{"formula": "rhombohedral MgAg4Al2", "sg": "R-3m", "case": "(0001) surface plane, 20.8 Å thick film", "xc": "r2SCAN+rVV10", "remark": "doubtful", "work function [eV]": 3.98}
{"formula": "Ag4Cu", "sg": "P4/nmm", "case": "(100) surface, 5.7 Å film", "xc": "HSE06", "remark": "doubtful: the cells may differ in a second way, such as a distortion that only some of them made, so their differences needn't come from the stated change", "work function [eV]": 4.21}
{"formula": "WPd12", "sg": "Im-3", "case": "(001) surface, 7.3 Å film", "xc": "r2SCAN+SOC", "work function [eV]": 4.91}
{"formula": "tetragonal WRh2Cu", "sg": "I4/mmm", "case": "(1 0 0) surface plane, 7.7 Å thick film", "xc": "r2SCAN+SOC", "work function [eV]": 4.86}